Calculated properties

crystal & system & method & remark & thermodynamic threshold (T = 0 K) [eV] \\
\hline
ion-pair production in the gas phase (e + SiHBrI → SiHI⁺ + Br⁻ + e) & - & B2GP-PLYP-D3(BJ)//ωB97X-D3(BJ) & not checked against measurements & 8.08 \\
the gas-phase dissociative electron attachment e⁻ + ZrF4(NH3) → ZrF4⁻ + NH3 & - & ωB97M-V//ωB97X-D3(BJ) & not checked against measurements & 0.40 \\
Mo(CO)₄(PH₃)⁻ formation through loss of neutral CO in DEA to gaseous Mo(CO)₅(PH₃) & - & r2SCAN-D4//ωB97X-D3(BJ) & not checked against measurements & 0.05 \\
electron-impact dissociative attachment of GeBr₃ gas forming GeBr₂ and Br⁻ & - & B2GP-PLYP-D3(BJ)//ωB97X-D3(BJ) & not checked against measurements & -1.74 \\
gas-phase dissociative ionization e⁻ + B(OEt)3 → B(OEt)2⁺ + OEt + 2 e⁻ & - & r2SCAN-D4//ωB97X-D3(BJ) & not checked against measurements; a structure keeps a stray imaginary mode & 11.22 \\
gas-phase ion-pair formation e⁻ + Si(iBu)Cl2 → Si(iBu)Cl⁺ + Cl⁻ + e⁻ & - & PBE0-D3(BJ)//ωB97X-D3(BJ) & not checked against measurements & 7.90 \\
Ni(CO)₂⁻ formation through loss of neutral PH₃ in DEA to gaseous Ni(CO)₂(PH₃) & - & PBE0-D3(BJ)//ωB97X-D3(BJ) & not checked against measurements; the double hybrid and the other functionals disagree & 0.51 \\
gas-phase ion-pair formation e⁻ + HfCp(OH)3 → HfCp(OH)2⁺ + OH⁻ + e⁻ & - & B2GP-PLYP-D3(BJ)//ωB97X-D3(BJ) & not checked against measurements & 9.48 \\
fragmentation of gaseous IrF₃(NH₂) into IrF₃ and NH₂⁻ upon electron capture & - & PBE0-D3(BJ)//ωB97X-D3(BJ) & not checked against measurements & 2.65 \\
gas-phase dissociative electron attachment e⁻ + Ta(O)H(OiPr)2 → TaO(OiPr)2⁻ + H & - & ωB97M-V//ωB97X-D3(BJ) & not checked against measurements & 2.48 \\
gas-phase dissociative ionization e⁻ + MoCp(OMe)2 → MoCp(OMe)⁺ + OCH3 + 2 e⁻ & - & B2GP-PLYP-D3(BJ)//ωB97X-D3(BJ) & not checked against measurements & 9.17 \\
HfI₂⁻ formation by electron attachment to gas-phase HfI₃ with loss of a neutral iodine atom & - & r2SCAN-D4//ωB97X-D3(BJ) & not checked against measurements; includes a large, rough spin-orbit shift & 2.52 \\
gas-phase ion-pair formation e⁻ + GeF4(py) → GeF4⁻ + pyridine⁺ + e⁻ & py: pyridine & ωB97M-V//ωB97X-D3(BJ) & not checked against measurements & 8.43 \\
ion-pair production in the gas phase (e + Hf(GeH₃)Cl₃ → Hf(GeH₃)Cl₂⁺ + Cl⁻ + e) & - & B2GP-PLYP-D3(BJ)//ωB97X-D3(BJ) & not checked against measurements & 9.26 \\
gas-phase dissociative ionization e⁻ + GaH2Ph → GaHPh + H⁺ + 2 e⁻ & - & PBE0-D3(BJ)//ωB97X-D3(BJ) & not checked against measurements & 16.96 \\
gas-phase dissociative electron attachment e⁻ + Hf(NMe2) → Hf + NMe2⁻ & - & ωB97M-V//ωB97X-D3(BJ) & not checked against measurements; an atom's spin-orbit lowering may be too small & 3.40 \\